Simulation summary

1. an SnS-type monolayer of SnTe, at +4% strain along the armchair axis with the other axis held, uniform polarization reversal at fixed lattice: HSE06 on r2SCAN+rVV10 geometries (remark: not checked against measurements; not at this method's own saddle) energy barrier ΔE for ferroelectric switching 61.52 meV per 4-atom cell
2. ML SnSe (structure type: SnS), at -2% strain along the zigzag axis with the other axis held, uniform polarization reversal at fixed lattice: r2SCAN+rVV10 (remark: not checked against measurements) energy barrier ΔE for ferroelectric switching 63.84 meV per 4-atom cell
3. ML GeS (structure type: SnS), at +4% strain along the zigzag axis with the other axis held, uniform polarization reversal at fixed lattice: r²SCAN (remark: not checked against measurements) energy barrier ΔE for ferroelectric switching 612.27 meV per 4-atom cell